Ir4Si5 (P21/m) | r²SCAN | energy of formation: -0.72 eV/atom
NbCu3Po4 (P-43m) | r²SCAN | energy of formation: -0.12 eV/atom